crystal	symmetry	case	method	remark	result
decomposition of chemisorbed or physisorbed CH₃CC to surface-bound CH₂CC and H on Hf/N-terminated HfN(100)	-	-	RPBE//rev-vdW-DF2	-	reaction barrier measured from the adsorbed reactant 1.26 eV
amorphous indium-zinc oxide (1:2 In:Zn)	-	O atom (neighbours Zn at 2.01 Å (which has 4 O), Zn at 2.01 Å (4 O), Zn at 2.04 Å (4 O), In at 2.21 Å (6 O)), pristine, quenched model 7	LAK ΔSCF on r2SCAN geometries	not checked against measurements; a learned potential made the glass	O 1s core-level shift (CLS) from the mean O binding energy in the pristine film 0.21 eV
reactant complex of the gas-phase abstraction Pt(MeCp)(CH3)3 + Br → Pt(cyclo[C(CH2)CHCHCHCH])(CH3)3 + HBr	-	spin multiplicity 2	ωB97X-D3(BJ)	-	C–H separation for the bond that undergoes scission in the reaction 1.11 Å; Mayer bond order for the carbon–hydrogen bond that undergoes cleavage in the reaction 0.93; d(Br–H) for the bond formed by the reaction 3.12 Å; bromine-hydrogen bond order from Mayer analysis for the bond that the reaction forms 0.00
wet-etch step in which HF and H₃O⁺ in water jointly break the Ge-Si bond of the SiGe cluster model Ge(SiH₃)₂(OH)-SiH₃	-	with 3 extra waters treated explicitly, 1 mol L⁻¹ preassembled etchant, direct pathway involving no adduct	LC-ωPBE-D3(BJ)/SMD//B3LYP-D4	this method missed its lab check; the change with temperature is unreliable; ωB97M-V's barriers for Ge and SiGe are far above those from measured etch rates	base-10 logarithm of the per-bond Eyring rate in s⁻¹ at 80 °C and a pre-associated etchant concentration of 1 mol L⁻¹ -14.8
N2 adsorbed on Ir(111) precovered with 1.9 (Cp) per nm²	-	1.61 nm² cell	optB88-vdW//rev-vdW-DF2	the same calculation in rev-vdW-DF2 missed its lab check on clean surfaces; the layer has a lower arrangement that the search missed; the clean surface's cell may differ in width	shift in adsorption energy vs. the clean surface (positive if weaker) 0.01 eV
Si(110), with one H on each top Si atom	-	ordered monolayer of the alkene C14H28 (Si-H* + R-CH=CH2 → Si-CH2CH2R*, R = dodecyl)	r2SCAN+rVV10 on rev-vdW-DF2 geometries	this kind of calculation missed its lab check	packing density with the lower energy per molecule (3.19 vs. 4.79) 4.79 molecules/nm²
dissociation Si₂H₆* → SiH₃SiH₂* + H* on the mixed Ru/Si-terminated RuSi(110) surface (CsCl structure) precovered with 6.2 CO per nm²	-	cell cross-section 0.97 nm^2	r2SCAN+rVV10//rev-vdW-DF2	the same calculation in rev-vdW-DF2 missed its lab check on clean surfaces' barriers; an adsorbate has partly split; an adsorbed state may be short-lived; it may split as it lands; the saddle has no imaginary mode on a rigid slab	reaction barrier measured from the adsorbed reactant 0.32 eV
amorphous indium-gallium oxide (1:2 In:Ga)	-	O atom (bonded to 3 In and 1 Ga; 3.24 Å from the defect) at interstitial H (charge -1; as a hydroxyl; nearest metals In at 2.5 Å, In at 2.5 Å, Ga at 2.5 Å, Ga at 2.6 Å and In at 2.6 Å)	LAK on r2SCAN geometries	such values missed their lab check; a learned potential made the glass; metals trap two of the electrons, and in HSE06 such forms are almost never as stable as charge +1; the sign means little, as η is near 1	NQCC C_Q for ¹⁷O 3.53 MHz
clean InP(110)	-	surface In atom (bonded to 3 P, and to O of the adsorbate; 0.3 Å below the adsorbate-free surface's top heavy atom) beside reacted RuO4 (split into O3Ru (on In and P) and O (on In and P)), surface coverage 0.68 nm⁻²	r2SCAN+rVV10	other products may be lower	min. In-P bond distance 2.51 Å; max. In-P bond distance 2.60 Å; bond length between surface In and adsorbate O 2.29 Å
rhombohedral Bi2Te3	R-3m	Ca on Bi's site	DD-RSH-CAM	this method missed its lab check	highest stable charge state 0.00 e; lower end of the stable charge-state range -1 e
amorphous gallium-zinc oxide (1:5 Ga:Zn)	-	O atom (bonded to 1 Ga and 3 Zn; 2.80 Å from the defect) at an O vacancy with one H 2.4 Å away (charge -1; as H on metal; the missing O was bonded to 4 Zn; the metals nearest to the vacant site are Zn at 1.6 Å, Zn at 1.6 Å, Zn at 1.8 Å, Zn at 2.3 Å and Zn at 3.2 Å)	r²SCAN	not checked against measurements; a learned potential made the glass; the structure isn't a minimum in HSE06; it may ionize in a larger cell; metals trap two of the electrons, and in HSE06 such forms are almost never as stable as charge +1; without the cell's charged background, about 0.2 eV higher per unit of positive charge; with the core hole its sign may differ	initial-state chemical shift of the O 1s binding energy from its mean in the defect-free film 0.09 eV; initial-state ΔBE(O 1s) vs. the same atom without the defect 0.14 eV
single Co adatom on the Mo(110) surface whose outermost layer is one-quarter Ta	-	-	transition-state theory on PBEsol with r2SCAN+rVV10's prefactor	not checked against measurements; functionals disagree on its spin; the added element's arrangement is assumed	adatom hop rate per path along the easy diffusion direction at 25 °C 1.5 s⁻¹; adatom hop rate per path along the easy diffusion direction at 100 °C 430 s⁻¹; adatom hop rate per path along the easy diffusion direction at 250 °C 270000 s⁻¹; adatom hop rate per path along the easy diffusion direction at 400 °C 9.5e+06 s⁻¹